Simulation summary

CdCaPH (space group #186) by DFT (r2SCAN) => electron mass (in the ab plane) 0.53 m_e, electron mass (along c) 0.44 m_e
Rb4US5 (space group I4) by r2SCAN+rVV10 shifted to the HSE06 gap => refractive index at long wavelengths 2.07, electronic permittivity 4.28, refractive index at 589 nm 2.25, birefringence at long wavelengths 0.126, birefringence at 589 nm 0.166, onset of direct absorption at 1 per μm 2.53 eV
RhPrGe₃ (space group #107) by DFT (r2SCAN) => shear modulus 48.5 GPa, Young's modulus 127 GPa, Poisson ratio 0.30, density 7.82 g/cm³, hydrostatic bulk modulus 107 GPa, universal anisotropy index 0.03
TiCuSrSe₃ (space group #63) by DFT (r2SCAN) => electrons per atom (filled shells, Cu 3d) 9.7, band centre from the valence band top (filled shells, Cu 3d) -2.69 eV, electrons per atom (filled shells, Ti 3d) 2.7, band centre from the valence band top (filled shells, Ti 3d) -2.13 eV, electrons per atom (filled shells, Se 4p) 5.0, band centre from the valence band top (filled shells, Se 4p) -3.46 eV
MnLi₂F₅ (space group #15) by hybrid DFT (HSE06) => calculated least direct gap 4.23 eV
AlInMnTe₄ (space group #82) by r2SCAN+rVV10 shifted to the HSE06 gap => refractive index at 589 nm (across c) 3.11, refractive index at 589 nm (along c) 3.09
rubidium (space group #141) by DFT (r2SCAN) => field gradient Vzz (Rb) -0.31 ×10²¹ V/m², field gradient's asymmetry (Rb) 0.00, quadrupole coupling size (Rb) 0.988 MHz, highest NQR line (Rb) 0.494 MHz
Co₃La₄C₅ (space group #12) by DFT (r2SCAN) => bulk modulus 92 GPa
Pd₂TaSe₃ (space group #11) by r2SCAN+rVV10 => mean interband ε2 from 800 to 2500 nm 12
Mg₂Ag₂SeO₆ (space group #12) by DFT (r2SCAN) => elastic constant (C44) 9.0 GPa, elastic constant (C55) 12.9 GPa, elastic constant (C66) 75.3 GPa, elastic constant (C15) 3.7 GPa, elastic constant (C25) 5.7 GPa, elastic constant (C35) 36.8 GPa
TiCe₆Si₂S₁₄ (space group #143) by DFT (r2SCAN) => hole mass (in the ab plane) 14 m_e, hole mass (along c) 5.2 m_e
TiTlNaO₃ (space group #15) by DFT (r2SCAN) => electrons per atom (filled shells, Tl 6s) 1.8, band centre from the valence band top (filled shells, Tl 6s) -3.58 eV, electrons per atom (filled shells, Tl 6p) 0.6, band centre from the valence band top (filled shells, Tl 6p) -2.65 eV, electrons per atom (filled shells, Ti 3d) 2.0, band centre from the valence band top (filled shells, Ti 3d) -2.83 eV
Ag4Zn (space group C2/m) by DFT (r2SCAN) => mean Bader basin volume (Ag) 17.4 Å³, mean Bader basin volume (Zn) 13.5 Å³
Ga₂HfGe (space group #139) by DFT (r2SCAN) => nearest neighbours (Ga–Ga) 2.71 Å, nearest neighbours (Hf–Ge) 2.71 Å
Sn₄SbTe₂Se (space group #10) by r2SCAN+rVV10 => mean Bader charge (Sn) 0.66 e, mean Bader charge (Sb) -0.51 e, mean Bader charge (Te) -0.63 e, mean Bader charge (Se) -0.88 e
Pd3Zn4 (space group Immm) by DFT (r2SCAN) => unscreened plasma energy of free electrons 6.84 eV, least unscreened plasma energy over polarisations 5.75 eV, plasmonic quality −ε1/ε2 at 633 nm 0.75, sunlight absorbed by an opaque piece 29 %, daylight through a 10 nm film 35 %, width of hyperbolic range 0.00 eV
PaMnI₆ (space group #12) by r2SCAN+U+rVV10 => electron mass within layers 4.8 m_e, electron density of states mass 5.3 m_e, effective density of conduction states at 300 K 3e+20 per cm³, distance to the next conduction band of its spin 0.00 eV, distance to the conduction bottom of the other spin 0.47 eV, hole density of states mass 22 m_e
3R beta-CuSCN (space group R3m) by r2SCAN shifted to the HSE06 gap => refractive index at 589 nm (across c) 1.97, refractive index at 589 nm (along c) 2.68
Pt₇MnSi₂ (space group #139) by DFT (r2SCAN) => calculated band gap with spin-orbit coupling 0.00 eV
La2Co3CuGe4 (space group P-4m2) by DFT (r2SCAN) => shear modulus 65.2 GPa, Young's modulus 162 GPa, Poisson ratio 0.24, density 7.63 g/cm³, hydrostatic bulk modulus 104 GPa, universal anisotropy index 0.31
Tl₄Y₃Li (space group #166) by DFT (r2SCAN) => volume 26 Å³/atom
SnSr₂Se₃ (space group #71) by r2SCAN+rVV10 => electrons per atom (filled shells, Sn 5s) 1.9, band centre from the valence band top (filled shells, Sn 5s) -5.52 eV, electrons per atom (filled shells, Sn 5p) 1.7, electrons per atom (filled shells, Se 4p) 5.1, band centre from the valence band top (filled shells, Se 4p) -2.18 eV
TiCuLa₂S₅ (space group #36) by DFT (r2SCAN) => elastic constant (C11) 162 GPa, elastic constant (C12) 48.8 GPa, elastic constant (C13) 58.8 GPa, elastic constant (C22) 118 GPa, elastic constant (C23) 51.1 GPa, elastic constant (C33) 128 GPa
InTl₂RbBr₄ (space group #10) by r2SCAN+rVV10 => field gradient Vzz (Rb) -0.33 ×10²¹ V/m², field gradient's asymmetry (Rb) 0.90, quadrupole coupling size (Rb) 1.06 MHz, highest NQR line (Rb) 0.599 MHz, field gradient Vzz (In) -0.27 ×10²¹ V/m², field gradient's asymmetry (In) 0.50